First-principles data

We ran r2SCAN on a Se atom occupying an O lattice site (next to 3 V) in monoclinic CaV₂O₅ (P2₁/m) (site fraction 1/20) and found that its net magnetic moment of the simulation cell (spin only) is 0.000 μB and its maximum local spin moment is 0.774 μB.
When Cd substituting for Fe in MgFe2O4 (P2/m) (1 in 8) is calculated with WC, the net magnetic moment of the simulation cell (spin only) is 4 μB and the maximum local spin moment is 3.603 μB.
When a neutral P antisite on the Ga site (site 6 of 8) in trigonal ordered GaP₀.₂₅As₀.₇₅ (P3m1) (48-atom supercell) is calculated with PBEsol (remark: doubtful), the net magnetic moment of the simulation cell (spin only) is 0.114 μB and the maximum local spin moment is 0.019 μB.
When a neutral Sn vacancy (6-fold site) in Sn2Ge3SiN8 (R3m) (28-atom cell) is calculated with PBEsol, the net magnetic moment of the simulation cell (spin only) is 4 μB and the maximum local spin moment is 0.484 μB.
When a Cu atom occupying a Ge lattice site in cubic Fe₃Ge (Pm3̄m) (site fraction 1/8) is calculated with r2SCAN (remark: doubtful), the net magnetic moment of the simulation cell (spin only) is 60.91 μB.
We ran PBEsol on a neutral Se antisite on the Pb site (site 4 of 6) in monoclinic Pb₆SnSe₄Te₃ (Cm) (42-atom supercell) (remark: doubtful: the moment doesn't fit the electron count, so bands are partly filled on this k-mesh) and found that its net magnetic moment of the simulation cell (spin only) is 0.884 μB and its maximum local spin moment is 0.246 μB.
When a Ru atom occupying a Sn lattice site in stannite copper cadmium tin selenide (I4̄2m) (site fraction 1/4) is calculated with SOGGA (remark: doubtful), the net magnetic moment of the simulation cell (spin only) is 0.220 μB and the maximum local spin moment is 0.082 μB.
We ran LDA on neutral interstitial Ca in tetragonal Ca₂CoPt₃Si₄ (P4̄m2) (30-atom supercell) (remark: doubtful) and found that its net magnetic moment of the simulation cell (spin only) is 0.003 μB.
When an Y atom occupying a Ca lattice site in monoclinic CaCrF₅ (C2/c) (site fraction 1/4) is calculated with r2SCAN, the net magnetic moment of the simulation cell (spin only) is 13 μB and the maximum local spin moment is 2.811 μB.
When a neutral H vacancy in HC2N3 (Cmc21) (48-atom cell) is calculated with r2SCAN+D3(BJ)-ATM, the net magnetic moment of the simulation cell (spin only) is 1 μB and the maximum local spin moment is 0.489 μB.
We ran r2SCAN on Zn substituting for Al (site 2 of 5) in GaAl5As4Sb2 (P3m1) (1 in 20) (remark: doubtful: the moment doesn't fit the electron count, so bands are partly filled on this k-mesh) and found that its net magnetic moment of the simulation cell (spin only) is 0.551 μB and its maximum local spin moment is 0.025 μB.
We ran r2SCAN on a neutral vacancy on the F sublattice (site 3 of 4) in tetragonal BaBr₂F₈ (barium tetrafluoridobromate(III)) (I4̄) (44-atom supercell) and found that its net magnetic moment of the simulation cell (spin only) is 1 μB and its maximum local spin moment is 0.322 μB.